DFT results

Measurements on NSc (rock-salt, Fm-3m) find a smallest direct gap of 2.1 eV.
Q: What does HSE06 hybrid DFT give for layered hexagonal NSc?
A: The calculated min. direct gap is 2.271 eV.